First-principles data

NaCaMnO₄ (space group Cmcm, orthorhombic) | r2SCAN+U | nearest-neighbour bond length d(Mn–O): 1.66 angstrom | nearest-neighbour bond length d(Na–O): 2.31 angstrom | nearest-neighbour bond length d(Ca–O): 2.32 angstrom
BaNiCo₂Cl₈ (space group P3̄, trigonal) | r2SCAN+U | J_s: 0.16 T
CrZn₈ (space group I4/mmm, tetragonal) | r²SCAN | main component V_zz of the EFG tensor at Cr: 0.22 ×10²¹ V/m² | asymmetry parameter of the electric field gradient at Cr: 0.00 | Cr NQCC (absolute value): 0.813 MHz | highest Cr NQR frequency: 0.407 MHz
C₁₀H₁₆Cl₂N₂O₄ (space group P2₁/c, monoclinic) | r2SCAN+rVV10 shifted to the HSE06 gap | computed blueshift of the absorption onset from the bandgap: 0.79 eV | photon energy hν at the 10 per micron onset of direct absorption: 3.46 eV | direct-transition absorption coefficient α(589 nm): 0.00 per μm | ideal PCE at 0.5 μm absorber thickness (direct transitions only): 2.7 %
YSc₂Zr₃N₆ (space group C2/m, monoclinic) | r²SCAN | cell volume per atom: 12 Å^3/atom
Hf6AgAs2 (space group P-62m) | r²SCAN | lightness (L*): 78 | CIELAB a* (+ red, − green): -1 | CIELAB yellow-blue coordinate b*: 3 | metric chroma C*_ab: 4
Ba₃Fe₂ScO₉ (space group P3̄m1, trigonal) | r²SCAN | avg. spin mag. moment per Fe (own + induced): 3.49 μB
Tl4AgPu3S8 (space group R-3m) | r2SCAN+rVV10 | computed SOC-corrected band gap: 0.00 eV
BaCu₄Ge₂ (space group Cmmm, orthorhombic) | r²SCAN | interband contribution to ε_2 at 3 eV: 8.0 | interband contribution to ε_2 at 5 eV: 6.7
Cs₃Pb₂Br₄Cl₃ (space group Imm2, orthorhombic) | r2SCAN shifted to the HSE06 gap with spin–orbit coupling | n_∞: 1.96 | high-frequency dielectric constant ε_∞: 3.86 | index of refraction n for 589 nm light: 2.14 | Δn(λ → ∞): 0.125 | 589 nm birefringence: 0.276 | photon energy hν at the 1 per micron onset of direct absorption: 1.83 eV
Sm₃DyO₆ (space group R3̄, rhombohedral) | r2SCAN shifted to the HSE06 gap | n_o(589 nm): 1.95 | c-axis refractive index at 589 nm: 1.96
Y₅PtZn₄ (space group P4/mmm, tetragonal) | r²SCAN | lightness (L*): 74 | CIELAB a* (+ red, − green): 0.00 | CIELAB yellow-blue coordinate b*: 2 | metric chroma C*_ab: 2
C₁₀H₁₀Br₂N₂O₃ (space group P1̄, triclinic) | r2SCAN+rVV10 | band-gap shift per unit pressure: -109 meV/GPa | computed hydrostatic deformation potential of the gap (dE_g/dlnV): 1.17 eV | computed derivative of the smallest direct gap with respect to ln V: 0.77 eV | bulk modulus under hydrostatic loading: 10.7 GPa
BaCr₁₀S₁₆ (space group P1̄, triclinic) | r2SCAN shifted to the HSE06 gap | computed blueshift of the absorption onset from the bandgap: 0.16 eV | photon energy hν at the 10 per micron onset of direct absorption: 2.41 eV | direct-transition absorption coefficient α(589 nm): 0.00 per μm | ideal PCE at 0.5 μm absorber thickness (direct transitions only): 17.0 %
Y₂MnGa₁₀ (space group I4/mmm, tetragonal) | r²SCAN | Y 4d projected DOS at the Fermi level (states/eV per Y atom): 0.35 | Mn 3d projected DOS at the Fermi level (states/eV per Mn atom): 0.41 | Ga 4s projected DOS at the Fermi level (states/eV per Ga atom): 0.048 | Ga 4p projected DOS at the Fermi level (states/eV per Ga atom): 0.17
HfPtAl (space group P6̄2c, hexagonal) | r²SCAN | maximum ρλ over the transport axes: 53.6 ×10⁻¹⁶ Ω m²
ZrTaPd₁₄ (space group P4/mmm, tetragonal) | r²SCAN | zirconium 4d occupation number per atom: 2.7 | centroid of the occupied Zr 4d PDOS (E_F = 0): -3.25 eV | tantalum 5d occupation number per atom: 3.5 | centroid of the occupied Ta 5d PDOS (E_F = 0): -3.40 eV | palladium 4d occupation number per atom: 9.3 | centroid of the occupied Pd 4d PDOS (E_F = 0): -2.75 eV
HfTaNb₆ (space group Amm2, orthorhombic) | r²SCAN | main component V_zz of the EFG tensor at Hf: -3.80 ×10²¹ V/m² | asymmetry parameter of the electric field gradient at Hf: 0.03 | Hf NQCC (absolute value): 310 MHz | highest Hf NQR frequency: 66.4 MHz
LiMoO₂(PO₄) (space group P2₁/c, monoclinic) | r²SCAN | elastic constant C44: 42.2 GPa | elastic constant C55: 31.3 GPa | elastic constant C66: 26.4 GPa | elastic constant C15: 11.8 GPa | elastic constant C25: 0.9 GPa | elastic constant C35: 8.0 GPa
Sr2Pt3AuBi4 (space group P-4m2) | r2SCAN+rVV10 | cell volume per atom: 26 Å^3/atom
VNi₂PdPt (space group P2₁/m, monoclinic) | r²SCAN | Pd NQCC (absolute value): 107 MHz | highest Pd NQR frequency: 32.0 MHz
NaAg₂ScBr₆ (space group R3, rhombohedral) | r2SCAN+rVV10 | E_form: -1.3 eV/atom
SrV2F6 (space group P-31m) | r2SCAN+U | elastic constant C11: 94.0 GPa | elastic constant C12: 60.9 GPa | elastic constant C13: 63.1 GPa | elastic constant C33: 82.0 GPa | elastic constant C44: 36.7 GPa | elastic constant C15: 5.8 GPa
PbFeO(BO₃) (space group Pnma, orthorhombic) | r2SCAN+U | average electron effective mass: 15.00 m_e